We ran PBE on the (110) surface of VPtSi (F-43m) (6.2 Å film) (remark: doubtful) and found that its net magnetic moment μ is 0.28 Bohr magnetons per atom.

When Ru substituting for Co in Fe2CoNi (Pmmm) (25% Ru substitution) is calculated with PBEsol, the average DOS within approximately ±0.4 eV of the Fermi level is 1.275 states/eV per atom, the spin polarisation in the vicinity of the Fermi level is -1.01 %, the M_tot per cell is 22.57 μ_B and the highest spin magnetic moment among all atomic sites is 2.149 μ_B.

We ran r²SCAN on a (1 0 0) slab of epsilon-HfH2 (I4/mmm) (8.7 Å thick) and found that its average DOS within approximately ±0.2 eV of the Fermi level is 0.350 states/eV per atom.

When Cd6Te2S3Se (Cm) is calculated with Stillinger-Weber (force field), the arithmetic mean of the Voigt and Reuss shear moduli is 29.65 GPa, the isotropic Young's modulus in the Voigt–Reuss–Hill (VRH) scheme is 74.80 GPa, the highest Γ-point phonon frequency of the simulation cell is 362.4 1/cm and the enthalpy of mixing ΔH_mix from the Cm end members Cd6S5Se and Cd6Te5Se is 23.12 meV/atom.